Simulation summary

| formula | case | method | remark | nuclear quadrupole coupling constant C_Q of ⁶⁷Zn [MHz] |
|---|---|---|---|---|
| low-density amorphous InGaZnO$_4$ (4.75 g/cm³) | Zn atom (bonded to 4 O; 3.13 Å from the defect) at an O vacancy (charge +2; the missing O was bonded to 2 In and 1 Ga; nearest metals Ga at 1.7 Å, In at 2.5 Å, In at 2.7 Å, Zn at 3.1 Å and In at 3.4 Å) | LAK on r2SCAN geometries | such values missed their lab check; a learned potential made the glass | 22.5 |